Calculated properties

| crystal | space group | system | theory | remark | result |
|---|---|---|---|---|---|
| Sn6CuAu5 | P-3m1 | neutral Sn vacancy defect (site 1 of 3), 36-atom host supercell | PBEsol | - | DOS within ~0.4 eV of EF 0.366 states/eV per atom |
| 2H-SiC(11-20) slab | P63mc | 10.8 Å layer with hydrogen surface passivation | HSEsol | - | electron affinity (EA) 2.05 eV |
| CoMoTa2(110) slab | Fm-3m | film thickness 8.9 Å | EAM (force field) | - | surface formation energy 2.04 J m-2 |
| Sc3Y2InAl3N9 | P31m | - | PET-OMAD-S (machine-learned potential) | - | VRH shear modulus G 126.1 GPa; E_Hill 312.7 GPa; ω_max(Γ) of the simulation cell 667.2 cm^-1; enthalpy of mixing ΔH_mix from the P3m1 end members ScInAlN3 and ScYAlN3 -14.99 meV atom⁻¹; Poisson's ratio (Hill) 0.240; longitudinal wave velocity of the polycrystalline aggregate 8.324 km s⁻¹ |
| SiO2 | Pna21 | neutral O vacancy defect (site 1 of 2), 24-atom simulation cell, O-rich chemical potentials | SevenNet-0 (machine-learned potential) | - | E_f 5.21 eV |
| TaTiSr2O6 | P4/mmm | neutral Ta interstitial, 30 atoms per supercell, pure elements as reference | PET-OMAD-S (machine-learned potential) | - | E_f 7.72 eV |
| BaNaP(10-10) slab | P-62m | film thickness 20.4 Å | r²SCAN+D3(BJ)-ATM | - | electron affinity (EA) 1.47 eV |
| SrAg2Ge2 | I4/mmm | neutral Ag vacancy, 25-atom cell, from the pure elements | MACE-MPA-0 (machine-learned potential) | - | E_f 0.72 eV |
| PtZrS2Se2 | Pm | - | rev-vdW-DF2 | - | reciprocal of the direction-averaged inverse hole effective mass 0.723 m_e |
| ordered Mg0.5Zn0.5S0.75Se0.25(11-20) slab | P3m1 | film thickness 9.8 Å | r2SCAN | doubtful: it includes the strain energy of another functional's geometry | surface formation energy 0.55 J m-2 |
| Mo3CrN4 | P-6m2 | (11-20) surface, 7.0 Å film | LDA | doubtful | DOS within ~0.2 eV of EF 0.608 states/eV per atom |
| AlCuTe2(11-20) slab | R-3m | film thickness 8.0 Å | PBE | - | average nearest-neighbor distance 2.483 Å; extent of the slab's atomic coordinates along the surface normal 10.76 Å; closest atom–atom distance 2.425 Å |